compound	space group	theory	calculated energy band gap [eV]
Hg₂SnSe₄	I4̄, #82	DD-RSH-CAM with spin-orbit coupling	1.1